{"compound": "α-cristobalite SiO2(101) with an F coverage of 4.9 nm⁻²", "system": "ligand transfer F* + AlF(CH3)2 → CH3* + AlF2(CH3), which hands CH3 to a top Si atom (originally bonded to 3 O and 1 F), 1.63 nm² supercell", "method": "ωB97M-V//r2SCAN+rVV10 with a CCSD(T) cluster correction", "remark": "r2SCAN+rVV10 missed its lab check on barriers; a higher saddle may lie on the way", "reaction barrier with respect to the adsorbed reactant [eV]": 0.97, "relative energy of the transition state, with the separated reactants as zero [eV]": 0.40, "E_a,rev (from an intermediate) [eV]": 1.72, "maximum energy climb along the path through desorption, from any state to a later one [eV]": 0.97}
{"compound": "β-Si3N4(0001) with 6.0 NH2 and 6.0 NH per nm²", "system": "etch step (*N)2(*NH)SiF + HF(g) → (*N)2SiF2···*NH2 (HF adding across the Si-N back bond (to *NH); biaxially strained by -2%), 1.44 nm² cell", "method": "r2SCAN+rVV10", "remark": "this method missed its lab check on barriers; a lower path may exist", "reaction barrier measured from the adsorbed initial state [eV]": 1.49}
{"compound": "clean Ge(111)-2×2 with adatoms", "system": "reaction P(SiH3)3(g) → P(SiH3)2* + SiH3* (dissociative adsorption; P(SiH3)2 goes to the Ge adatom and SiH3 to the Ge rest atom) at an adatom and the nearest rest atom (bare Ge and bare Ge), 1.66 nm² cell", "method": "r2SCAN+rVV10", "remark": "this method missed its lab check on barriers", "activation energy with respect to the adsorbed reactant [eV]": 0.28, "ΔE‡ measured from the infinitely separated reactants [eV]": -0.40, "reverse barrier height E_b,rev [eV]": 1.10, "maximum uphill energy along the reaction pathway, from any state to any later one [eV]": 0.28}
{"compound": "Si(111) with one Cl bonded to every outermost Si atom", "system": "etch step F2(g) → F (on its neighbour Si) + F (on the site's own Si), with the surface's Si-Si and Si-Si (the named bond) parted, and Si-Cl formed (the first reaction of F2 near the Si-Si back bond of (*Si)2SiCl2; once the site has reacted with 1 Cl2), 1.15 nm² supercell", "method": "HSE06-D3(BJ)//r2SCAN+rVV10", "remark": "r2SCAN+rVV10 missed its lab check on barriers; a structure isn't fully relaxed; an adsorbed atom starts beneath the surface; another bond may react more easily; includes the strain of a crowded layer", "reaction barrier with respect to the adsorbed reactant [eV]": 0.77, "relative energy of the transition state, with the separated reactants as zero [eV]": 0.75, "transition-state energy relative to the final state, E_TS − E_FS [eV]": 7.90, "effective activation energy E_a,eff (largest uphill climb from any state to a later one) [eV]": 0.77}
{"compound": "pristine bixbyite In2O3(111) surface", "system": "ligand transfer O* + SOF2 → O-SOF* + F*, which hands F to a top In atom (originally bonded to 5 O), 1.78 nm² supercell", "method": "r2SCAN+rVV10", "remark": "not checked against measurements; a higher saddle may lie on the way; a ligand has nearly transferred in the adsorbed state", "reaction barrier with respect to the adsorbed reactant [eV]": 1.09, "effective activation energy E_a,eff (largest uphill climb from any state to a later one) [eV]": 1.09}